DFT results

Compound	Space group	System	Method	Remark	Result
iridium oxide	P42/mnm	one S atom captured by the Ir monovacancy, S uptake from H2S with H2 evolution, at a site bordered by 3 O, counting the cost of creating the vacancy by moving one Ir to its elemental phase	r²SCAN	not checked against measurements	solution energy E_sol excluding zero-point energy 3.18 eV; heat of solution with zero-point correction 3.12 eV
tungsten	Pm-3n	bound vacancy–sulfur pair, lowest-energy W site, S coordinated by 8 W	r²SCAN	rough, from a coarse k-mesh	V_rel -1.7 Å3
amorphous In-Ga-Zn oxide (In:Ga:Zn = 2:1:3)	-	O atom (bonded to 1 In and 3 Zn at 1.90 to 2.19 Å), defect-free, quenched sample 7	r²SCAN	such values missed their lab check; a learned potential made the glass	¹⁷O QCC (C_Q) -2.48 MHz; EFG tensor asymmetry 0.22
chlorine-passivated α-Al2O3(0001), 5.1 terminal Cl + 5.1 bridging OH per nm²	-	C atom (in C9H24HfN3; bonded to 3 H and C; one of 3 alike) of the adsorbed product of the step O-H* + Hf(NEtMe)4 → O-Hf(NEtMe)3* + HNEtMe, areal coverage of 0.73 per square nanometer	HSE06 ΔSCF on r2SCAN+rVV10 geometries	its lab check passed, but had no case like this; the product may have lower forms	C 1s BE (vs. E_vac of the adsorbate-free surface, one-point calibration to experiment) 291.27 eV
amorphous In-Ga oxide (In:Ga = 1:5)	-	O atom (bonded to 3 Ga; 3.96 Å from the defect) at an O vacancy (charge 0; the missing O was bonded to 1 In and 2 Ga; nearest metals Ga at 1.3 Å, Ga at 1.4 Å, In at 2.6 Å, Ga at 3.3 Å and In at 3.7 Å)	r²SCAN	not checked against measurements; a learned potential made the glass; with the core hole its sign may differ	O 1s XPS binding energy shift (initial-state approximation) referenced to the mean of all O sites in the defect-free film -0.02 eV; initial-state O 1s core-level shift (CLS) from the same atom's binding energy in the pristine structure 0.10 eV
acac dissociation from adsorbed Al(acac)I2 to AlI2* + acac* on Al-terminated Ni2Al3(10-11)	-	acac: acetylacetonate	rev-vdW-DF2	this method missed its lab check; DFT didn't follow the whole path	energy barrier for the surface reaction from the adsorbed initial state 0.66 eV; apparent activation barrier, referenced to the gas-phase reactant -2.24 eV
hydroxylated monoclinic ZrO2(001), with 7.5 bridging OH per nm²	-	band of the Si-O stretch of O bonded to Si and two Zr (mixed with the skeletal bend at Si bonded to three C and O; one mode per cell) at the reacting site after the step O-H* + SiMe3(NMe2) → O-SiMe3* + HNMe2, 1.1 nm² cell	r2SCAN+rVV10	not checked against measurements; the product may have lower forms	IR intensity per cell with the field normal to the surface 200 km/mol
the aqueous conversion of [Mn(SO4)(H2O)5]⁺ (octahedral, quintet, ligand bound by 1 sulfuryl O) to [Mn(HSO4)(OH)(H2O)4]⁺ (octahedral, quintet, ligand bound by 1 sulfuryl O, protonated at sulfuryl O)	-	balanced by liquid water; ligand, in any protonation state: sulfate	r2SCAN-D4/SMD//B3LYP-D4 with no outer waters	not checked against measurements	standard ΔG at 25 °C 3.8 kJ mol⁻¹
an extra Rh atom in organosilicate glass (SiCOH) with one methyl group to three Si	-	charge 0, mean over cells' lowest sites	PBEsol on r2SCAN geometries	not checked against measurements; the glass is a bond-switching model	E_sol (ref. bulk Rh) 3.64 eV; formation energy with μ_Rh set to the energy of an isolated Rh atom -3.03 eV
hydroxylated wurtzite ZnO(0001), with 5.6 bridging OH per nm²	-	ordered monolayer of the aminosilane C14H16F17NSi (O-H* + R-SiMe2(NMe2) → O-SiMe2R* + HNMe2, R = 1H,1H,2H,2H-perfluorodecyl)	optB88-vdW on rev-vdW-DF2 geometries	this kind of calculation missed its lab check; the polar slab has an unscreened field	coverage Γ with the lowest energy per adsorbed molecule (2.22 or 2.77) 2.77 molecules/nm²
wurtzite ZnO doped with Li on 4.17% of cation sites and charge-compensated by vacancies on 2.08% of the O sites	-	σ = 0, Zn46Li2O47 SQS (one configuration), lowest path found for P reversal of 48 f.u., no constraint on the path	HSE06 on r2SCAN+rVV10 geometries	not checked against measurements	energy barrier for polarization reversal 46.8 meV per formula unit
cyclic fragment cyclo[CH(SiI3)CHCHCHCH] adsorbed at the Mo/Si-terminated (110) facet of tetragonal MoSi2	-	-	rev-vdW-DF2	this method missed its lab check; some starts fell apart, so it may be short-lived	adsorption energy ΔE_ads (exothermic negative) -3.01 eV; energy of formation from HI(g), SiH4(g), CH4(g) and H2(g) 0.80 eV